Simulation summary

Formula; System; Theory; Shortest adsorbate–surface N–Ti distance [Å]
benzotriazole adsorbed on bare TiN(100); coverage 0.86 × 10¹⁴ cm⁻², molecular state; vdW-DF2; 2.23